DFT results

palladium (100) with two NiO layers and a top MgO layer under 2% compression by VASP (PBE+U) -> workfunction 3.61 eV, energy of ordering (ΔE$_{order}$) 71.2 meV, work of separation W$_{sep}$ 0.773 J m⁻²